First-principles data

When La2RuAlO6 (P4/mmm) (at p = 4 GPa) is calculated with GGA-PBEsol (remark: doubtful), the net moment is 0.1 μB per atom.